r2SCAN+rVV10 run on amorphous SiO2 with 4.1 OH/nm², reaction O-H* + HfCpCl3 → O-Hf(C5H5)Cl2* + HCl (HfCpCl3 = trichloro(cyclopentadienyl)hafnium) at a full inhibitor layer of (dimethylamino)trimethylsilane (bound by SiMe3(NMe2) + H* → SiC3H9* + C2H7N; 2.8 per nm²), 1.45 nm² cell (remark: not checked against measurements; one patch of a glass that a learned potential made; the slab has a lower form) finished: transition-state energy (relative to the separated reactants) = 1.59 eV, activation barrier (from the adsorbed state) = 2.16 eV, shift of the transition-state energy by the inhibitor (inhibited less uninhibited surface, each at its best site) = 2.00 eV, reaction energy (from the separated reactants to the adsorbed products) = 1.19 eV, reaction energy (from the separated reactants to the separated products) = 1.01 eV